LaYIrGa [#38], (010) surface, 6.2-Å-thick slab
functional: r2SCAN+SOC
surface energy: 1.06 J/m²